In substituting for Hf near the a-HfO2/a-In3GaZn2O8 interface, at a depth of 0.7 Å in amorphous HfO2 from interface 2, 8-fold coordinated by O | HSE06 (remark: one site in one model; includes a wider rearrangement of the stack; involves a charge at which the stack's own anions bond to each other; this method missed its lab check; includes rebonding) | mass-weighted displacement ΔQ between the charge states (+1/-1): 18.0 amu^½ Å